Computed values

1. VNiP (F-43m): DFT-PBEsol magnetic moment 0.58 μB/atom
2. Pb4P2S5Te2 (R-3m): DFT (LDA) formation energy -0.45 eV/atom
3. SiGe3 (P-6m2): MACE-MPA-0 (machine-learned potential) formation energy 0.02 eV/atom
4. BeIBr (Ima2), (001) in-plane biaxial strain of -2.4%: r2SCAN+D3(BJ) energy relative to the unstrained cell 2.967 meV/atom, mean in-plane stress, positive in tension -0.659 GPa
5. D022 TaPd3: DFT-PBE density of states within about 0.2 eV of the Fermi level 0.377 states/eV per atom, mean Fermi velocity 5.134 10⁵ m/s
6. WSSe, 2D slab, biaxial in-plane strain ε = -0.75%: GFN1-xTB (tight binding) calculated band gap 2.23 eV
7. LaFeS3 (R3m): MACE-MPA-0 (machine-learned potential) volume 20.5 Å³/atom
8. Li3Fe3PdO8 (R-3m): DFT-PBEsol volume 9.8 Å³/atom
9. InGa3Al2P6 (R3), ε_[1-100] = -1%, uniaxial: DFT-PBEsol hole mass (harmonic mean over directions) 0.299 m_e, energy relative to the unstrained cell 0.857 meV/atom, uniaxial stress, positive in tension -1.253 GPa
10. Ru5Rh (P-3m1), (0001) plane strained biaxially by +2.4%, remaining dimensions unchanged: AM05 density of states within about 0.4 eV of the Fermi level 0.953 states/eV per atom, energy relative to the unstrained cell 37.49 meV/atom, mean in-plane stress, positive in tension 16.92 GPa
11. HfTiB2 (P2_1/m), (001) in-plane biaxial strain of -1%: DFT-PBE longest distance from B to its first shell of neighbours 1.841 Å, strain normal to the (001) plane 0.527 %
12. Co9Ni3Zn2P7 (P-6): DFT-PBE magnetic moment 0.00 μB/atom
13. SnPb4S4Se (R3m): PBE+rVV10L volume 26.6 Å³/atom
14. LiOH (lithium hydroxide) (P4/nmm), (001) in-plane biaxial strain of +1%: DFT (LDA) calculated smallest direct gap 4.184 eV
15. CdZn4S5 (R3m), ε_[0001] = +1%, uniaxial: Stillinger-Weber (force field) energy relative to the unstrained cell 0.544 meV/atom, uniaxial stress, positive in tension 0.831 GPa
16. InGaSe2, 2D slab: DFT-PBEsol lowest optical phonon at the zone centre (negative if imaginary) 44.59 cm⁻¹
17. ZrSnO4 (Cmmm): DFT-PBEsol shear modulus (Hill average) 91.02 GPa, Young's modulus (Hill average) 237.0 GPa
18. bcc molybdenum, P = 4.5 GPa: DFT-PBEsol density of states within about 0.2 eV of the Fermi level 0.612 states/eV per atom, mean Fermi velocity 8.132 10⁵ m/s
19. ScB3N4 (Imm2): DFT (LDA) density of states within about 0.2 eV of the Fermi level 0.203 states/eV per atom
20. Re2MoO9 (I4/mmm), I4/mmm-ordered, unlike-pair fraction 56%: DFT-r2SCAN density of states within about 0.4 eV of the Fermi level 0.189 states/eV per atom
21. VS2 (vanadium disulfide), 2D slab, in the MoS2 lattice: DFT-PBE work function 5.90 eV
22. Pb3CdSe4 (C2/m), +3% biaxial strain in the (100) plane: DFT-r2SCAN energy relative to the unstrained cell 10.56 meV/atom, mean in-plane stress, positive in tension 2.020 GPa
23. Ba3Zr2SnO9 (P-3m1): rigid-ion Morse (force field) (remark: without LO-TO splitting) highest zone-center phonon 897 cm-1
24. Tl3PBr6 (Fm-3m), P = 1 GPa: PET-OMAD-S (machine-learned potential) volume 31.7 Å³/atom